thermal atomic layer deposition of Ru on Ru(0001) using Ru3(CO)12, O2 and H2, pulsed in that order, doses: 10 Pa for 2 s then 100 Pa for 10 s then 100 Pa for 10 s, with 5 s purges; a mean-field microkinetic model on r2SCAN+rVV10//rev-vdW-DF2 (worse than guessing on published processes) (remark: this model missed its lab check; the model has no sink for the precursor's carbon, so any that stays limits growth; unlimited, CVD-like growth from an endless supply of gas); net GPC (Ru, 200 °C): 88 atoms/nm²
thermal ALD of RuSi on Ru/Si-terminated CsCl-type RuSi(110) from Ru(acac)3, then Si2H6, doses: 10 Pa for 2 s then 100 Pa for 10 s, with 5 s purges, acac: acetylacetonate; a mean-field microkinetic model on rev-vdW-DF2 (worse than guessing on published processes) (remark: this model missed its lab check; the model has no sink for the precursor's carbon, so any that stays limits growth; saturation is unsure, as dense layers rebuild the surface; no growth of RuSi, with solid SiC favoured; that may be false, as this functional puts deposition too far uphill; not yet steady); net GPC (Ru, 400 °C): 0.00 atoms/nm²; net GPC (Si, 400 °C): 0.00 atoms/nm²